First-principles data

formula & symmetry & case & functional & work function Φ [eV] \\
\hline
YAu & - & (100) film, about 11 Å thick & DFT-HSE06 & 3.30 \\
RhNi2Al3 & P4/mmm & (110) surface, 12.3 Å film & DFT-r2SCAN & 4.88 \\
(100)-oriented SrPdSi$_3$ surface & I4mm, No. 107 & 10.7 Å thin film & DFT-r2SCAN & 3.70 \\
(100)-oriented Y$_4$CS$_3$ surface & I4/mmm, No. 139 & 10.8 Å thin film & DFT-HSE06 & 2.13 \\